{"compound": "Zr3Ti3Ge2Si", "space_group": "P-62m, #189", "system": "(10-10) slab, d_slab = 18.2 Å", "method": "r2SCAN+SOC", "work function φ [eV]": 3.53}
{"compound": "Heusler HfNi2Al", "space_group": "Fm-3m, #225", "system": "(110) slab, d_slab = 6.4 Å", "method": "PBEsol", "γ_surf [J m⁻²]": 1.96}
{"compound": "Sc3AlSe4Te2", "space_group": "C2, #5", "method": "rVV10", "remark": "doubtful: it includes the strain energy of another functional's geometry", "formation energy from the elements [eV atom⁻¹]": -1.20}
{"compound": "CaRh4P3", "space_group": "P4/mmm, #123", "system": "neutral P on the Ca site (PCa), periodic cell with 32 atoms", "method": "SCAN", "average DOS within approximately ±0.4 eV of the Fermi level [states/eV per atom]": 0.363}
{"compound": "ScGeO", "space_group": "P4/nmm, #129", "system": "(100) slab, d_slab = 7.4 Å", "method": "MACE-MPA-0 (machine-learned potential)", "γ_surf [J m⁻²]": 0.83}
{"compound": "ordered Sr0.5Ca0.5Ag3", "space_group": "Pmm2, #25", "method": "PBEsol", "volume [Å³ per atom]": 21.8}
{"compound": "Mn2Fe", "space_group": "C2/c, #15", "system": "(001) slab, d_slab = 7.8 Å", "method": "r2SCAN", "average DOS within approximately ±0.2 eV of the Fermi level [states/eV per atom]": 1.017}
{"compound": "strontium hexafluorotitanate (SrTiF6)", "space_group": "Fm-3m, #225", "system": "(110) slab, d_slab = 9.1 Å", "method": "r2SCAN", "EA [eV]": 4.75}
{"compound": "ordered HfS0.5Se1.5", "space_group": "Pmn21, #31", "system": "2D form, layer number N = 1", "method": "HSE06+D3", "energy of cleavage [J m⁻²]": 0.23}
{"compound": "Ba2AuP", "space_group": "R3m, #160", "system": "(11-20) slab, d_slab = 4.6 Å", "method": "r2SCAN", "ionization energy [eV]": 3.05}
{"compound": "Hf2Mn3Fe", "system": "(10-10) thin film, slab thickness of about 12 Å, indexed in the ordered cell, Mn atoms nearest the surface replaced with Cr", "method": "PBEsol", "remark": "doubtful", "magnetic moment [Bohr magnetons per atom]": 0.15}
{"compound": "ordered Ga0.5Al0.5Sb", "space_group": "Pca21, #29", "system": "(110) slab, d_slab = 10.6 Å", "method": "rev-vdW-DF2", "calculated direct gap E_g,dir [eV]": 0.392}